Task: estimate the r2SCAN result for the (0001) face of beta-uranium sesquinitride (5.7 Å thin film).
Answer: workfunction 4.0 eV

Task: estimate the r2SCAN result for the (100) surface of HfNb2N [P4/nmm] (4.9 Å film).
Answer: workfunction 3.5 eV